- vacant Si site near the boundary between SiO2 and a Si(111) substrate, 1.9 Å into the Si from interface 1, at a site bonded to 4 Si: DFT (r2SCAN) (remark: one site in one model; one charge is only metastable; a nearby site is lower; a lower state of another sort isn't counted; the carrier is trapped on other atoms nearby; the same calculation in HSE06 missed its lab check) transition level above valence band of Si (0/-2) 0.79 eV, transition level above valence band of Si (-1/-2) 0.77 eV